Computed values

HSE06-D3(BJ)//r2SCAN+rVV10 with a ωB97M-V cluster correction predicts that the etch step (*Si)Si(OH)3 + H2O(g) → *SiH + Si(OH)4(g) (H2O breaking the last Si-Si back bond; once the site has reacted with 2 H2O) on (2×1) Si0.5Ge0.5(100) with one hydrogen atom chemisorbed on each atom of the surface dimers (1.22 nm² cell, at the silicon atom that initially has bonds of 1.63, 1.64 and 1.65 Å to oxygen and 2.36 Å to silicon and loses the 2.36 Å bond) (remark: r2SCAN+rVV10 missed its lab check on barriers; one random arrangement of the alloy) has an activation barrier relative to the adsorbed reactants of 1.47 eV and an E(TS) − E(separated reactants) of 1.05 eV.
r2SCAN+rVV10 predicts that a surface O atom (bonded to 4 Zn; 1.0 Å below the surface's top heavy atom; one of 8 alike) of clean (10-10) surface of wurtzite ZnO has a d_min(O–Zn) of 1.91 Å and a d_max(O–Zn) of 2.02 Å.
LC-ωPBE-D3(BJ)/SMD//B3LYP-D4 gives the Si–N bond-breaking reaction between HF2⁻ and a cluster mimicking silicon nitride (Si(NH2)2F-NHSiH3) under aqueous conditions (4 additional explicit H₂O, etchant at 1 mol L⁻¹, alternative pathway (associative) rather than the lowest found) (remark: this method missed its lab check; ωB97M-V's Si-N barriers are far below those from measured etch rates) an activation free energy at 25 °C (largest rise from the reactants or any earlier minimum) of 52.2 kJ/mol.
DFT-PBEsol predicts that the band of the twist of SiH2 bonded to C and Si (mixed with the rock of CH3 bonded to Si; bend of SiH bonded to three Si; one mode per cell) at the reacting site after the step SiH3CH3(g) → SiH2CH3* + H* (at two bonded surface atoms (bare Si and bare Si)) on otherwise H-passivated (110) surface of Si (A_cell = 1.3 nm²) (remark: not checked against measurements; the product may have lower forms; rough, from few k-points) has an IR intensity per cell summed over both in-plane directions of 19 km/mol.
ωB97M-V//ωB97X-D3(BJ) predicts that the reactant complex of the gas-phase reaction Hf(N(CH3)2)3Cp + Si(NH2)4 → Hf(NHSi(NH2)3)(N(CH3)2)2Cp + HN(CH3)2 (singlet; second reactant: a molecular model of an amino group; surface modeled: silicon nitride) (remark: not checked against measurements) has a ΔH(298 K) relative to separated reactants of -45.6 kJ/mol.
a collision-limit estimate on r2SCAN-D4//PBE0-D3(BJ) gives the gas-phase reaction InHCl2 → InCl2 + H (remark: not checked against measurements) a log10(k∞,max/s⁻¹) at 200 °C of -13.4, a log10(k∞,max/s⁻¹) at 300 °C of -8.2 and a log10(k∞,max/s⁻¹) at 400 °C of -4.5.
r2SCAN+rVV10 with HSE06 band edges gives a Zn substitutional on B in h-BN (space group No. 194) (remark: this method missed its lab check) a highest stable charge q of 1 e and a lowest stable charge state of -1 e.
transition-state theory on optB88-vdW//r2SCAN+rVV10 predicts that the reaction OH* + Hthd → thd* + H2O (Hthd = 2,2,6,6-tetramethyl-3,5-heptanedione (enol)) on SiOCH model surface of methylated a-SiO2 (2.8 Si-CH3/nm², 1.4 OH/nm²) (1.45 nm² supercell, gas pressure 10 Pa) (remark: r2SCAN+rVV10 missed its lab check on sticking probabilities; a higher saddle may lie on the way; one patch of a glass that a learned potential made; the slab may have a lower form) has a k_B T² d ln k/dT for the reaction from the adsorbed state at 250 °C of 1.99 eV, a log10 k_fwd (k_fwd in s⁻¹, adsorbed reactant) at 250 °C of -7.4 and a log10 of the fraction of impinging molecules that react at 250 °C of -14.3.
r2SCAN+rVV10//rev-vdW-DF2 predicts that the reaction Ir(CH2CHCHCH2)(Cp)* → Ir(CH2CHCCH2)(Cp)* + H* on Ir(111) (remark: this method puts whole depositions too far uphill) has a Δ_rE for separately adsorbed species of -3.46 eV.
r2SCAN with semicore states gives an O atom (bonded to 3 Ga at 1.80 to 2.08 Å) in amorphous Ga2O3 (defect-free, quenched sample 1) (remark: such values missed their lab check; a learned potential made the glass) a C_Q (e²qQ/h) of ¹⁷O of -4.03 MHz.
LAK + Landauer transport gives C at the asymmetric 104° grain boundary (2 -3 5)/(-1 0 -1) in MnP-type NiSi (lowest-energy structure located, 3.16 solutes per nm²) (remark: the same calculation in r2SCAN missed its lab check on pure metals' clean boundaries; the solute changed the boundary's structure; a lower structure may exist; may depend on the cell's size; may not be converged) a Δγ_GB (specific resistance change from the clean GB) of 0.31 fΩ m², a resistance-area product of 2.32 fΩ m², a mean electron reflectivity seen from the (2 -3 5) grain of 56.5 %, a mean electron reflectivity seen from the (-1 0 -1) grain of 59.5 % and a specific Landauer conductance (per unit area) of 0.2498 ×10¹⁵ S/m².
r2SCAN+rVV10 gives lone hafnium atom on a free-standing one-layer 1T-ZrS2 membrane with one missing S atom in the top face (as adsorbed, bottom-side approach) a Bader partial charge of hafnium of 1.23 e, a Hirshfeld spin population of Hf, N↑ − N↓ of 0.00 Bohr magnetons, a total spin magnetic moment of 0 Bohr magnetons, a d_min(Hf–S) of 2.39 Å and a d_min(Hf–Zr) of 3.06 Å.